r²SCAN predicts that orthorhombic Zr₃NbN₂ (space group No. 63) has a magnetization M of 0.00 μB/atom. r²SCAN predicts that monoclinic CsAgTe₂ (space group No. 12) has a formation energy of -0.62 eV/atom. r²SCAN+rVV10 gives rhombohedral YTaC₂ (space group No. 166) a D_calc of 9.33 g/cm³, an energy above the lowest-energy combination of other phases of -15 meV atom⁻¹, an atomisation energy per atom of 7.69 eV/atom and a Fermi-level density of states of 0.14 per eV per atom. r²SCAN gives AuGe2Si21O48 (space group C2) a volume of 13.1 Å3/atom. the study of doping limits (r²SCAN+rVV10, against HSE06's band edges) gives InGaS3 (space group Cmc21) a depth of the n-type pinning level below the bottom of the conduction band of -0.17 eV and a p-type pinning level E_pin − E_VBM of 0.66 eV. r²SCAN+rVV10 predicts that Ti2Bi (space group I4/mmm) has a magnetization M of 0.30 μB/atom. HSE06 predicts that tetragonal Hg₄CdTeSe₄ (space group No. 82) has a formation energy of -0.39 eV/atom. r²SCAN gives the (11-21) surface of NbMnSi (space group P-62m) (remark: on the MnSi side of (11−21), with the saddle 0.59 eV below the gas) a r2SCAN activation energy for H₂ dissociation from the gas phase of 0 eV.